HSE06 gives iron replacing molybdenum (Fe(Mo)) in 2H-MoSe2 a shortest Fe–Se separation, defect charge 0 of 2.45 Å, an iron displacement from the lattice site in the 0 charge state of 0.07 Å, a shortest Fe–Se separation, defect charge -1 of 2.42 Å, an iron displacement from the lattice site in the -1 charge state of 0.09 Å, a shortest Fe–Se separation, defect charge -2 of 2.50 Å and an iron displacement from the lattice site in the -2 charge state of 0.01 Å.

HSE06 gives iron replacing lead (Fe(Pb)) in rock-salt PbSe a shortest Fe–Se separation, defect charge 0 of 2.57 Å and an iron displacement from the lattice site in the 0 charge state of 0.49 Å.